Calculated properties

Q: What does hybrid DFT (HSE06) give for PdVSb (F-43m) (at 2.5 GPa)?
A: The density of states within about 0.2 eV of the Fermi level is 0.191 states/eV per atom, the spin polarisation near the Fermi level is 43.10 % and the largest spin moment on one atom is 2.296 μB.

Task: estimate the hybrid DFT (HSE06) result for TlY2RbSe4 (P-6m2).
Answer: computed band gap 2.46 eV

Task: estimate the optPBE-vdW result for Al3GaAs3Sb (R3m).
Answer: mean electron effective mass 0.07 m_e

Q: What does DFT (PBEsol) give for ordered ZnS0.75Te0.25 (I-42m)?
A: The volume is 21.2 Å³/atom.

Task: estimate the DFT (PBEsol) result for Mo4VRu (P4/mmm).
Answer: elastic constant C33 420.6 GPa, elastic constant C44 96.97 GPa, Drude plasma energy (mean over directions) 4.473 eV, Drude plasma energy (in the basal plane) 4.854 eV, Drude plasma energy (along c) 3.591 eV and resistivity times mean free path, ρλ (mean over directions) 9.867 10⁻¹⁶ Ω m²

Q: What does OFR2 give for MgCaSi3 (Pmn21) (remark: doubtful: it includes the strain energy of another functional's geometry)?
A: The formation energy is -0.09 eV/atom.

Task: estimate the DFT (PBEsol) result for Pd2SrP2 (P4/mmm).
Answer: bulk modulus 108 GPa

Task: estimate the r²SCAN+D3(BJ)-ATM result for LiClF4 (I-4).
Answer: mean electronic relative permittivity 2.288, long-wavelength refractive index (mean over directions) 1.513 and birefringence (extraordinary less ordinary index) -0.311

Task: estimate the MACE-MPA-0 (machine-learned potential) result for Pt2AuAl (P4/mmm) (on the lattice of Pt2CuAl).
Answer: lowest optical phonon at the zone centre (negative if imaginary) 83.74 cm⁻¹

Task: estimate the r²SCAN+SOC result for GaHfCo2 (P4/mmm) (+3% biaxial strain in the (001) plane).
Answer: density of states within about 0.2 eV of the Fermi level 0.284 states/eV per atom, largest spin moment on one atom 0.789 μB and largest orbital moment on one atom, in size 0.026 μB

Q: What does DFT (PBEsol) give for GaKCs2F6 (Fm-3m) (remark: without LO-TO splitting)?
A: The highest zone-center phonon frequency is 508 cm-1.

Task: estimate the RS-DDH result for TlMgAsCl6 (P312) (on the lattice of MgTlSbCl6).
Answer: computed smallest direct gap 5.243 eV